DFT results

| Compound | Case | Method | Remark | ΔG of adsorption at 200 °C and a pressure of 10 Pa, harmonic adsorbate model [eV] | ΔG of adsorption at 300 °C and a pressure of 10 Pa, harmonic adsorbate model [eV] | ΔG of adsorption at 400 °C and a pressure of 10 Pa, harmonic adsorbate model [eV] |
|---|---|---|---|---|---|---|
| SiH$_3$CH$_2$CHCH$_2$ on the Si-terminated IrSi(011) surface (axes b < a < c) | - | rev-vdW-DF2 | this method missed its lab check on binding energies; a pose with a barely broken bond is lower; some starts fell apart, so it may be short-lived | 0.17 | 0.46 | 0.74 |
| N$_2$/Ru(10$\bar{1}$5) adsorption system | - | r2SCAN+rVV10//rev-vdW-DF2 | the same calculation in rev-vdW-DF2 missed its lab check on binding energies | 0.01 | 0.26 | 0.51 |
| SiCl2F2 adsorbed on Co/Si-terminated CoSi(100) | - | optB88-vdW//rev-vdW-DF2 | the same calculation in rev-vdW-DF2 missed its lab check on binding energies; an adsorbed state has a lower form, perhaps behind a barrier | 0.66 | 0.90 | 1.14 |
| Rh(cod)Cp adsorbed on Rh(111) | cod: 1,5-cyclooctadiene | rev-vdW-DF2 | this method missed its lab check on binding energies | -0.19 | 0.09 | 0.37 |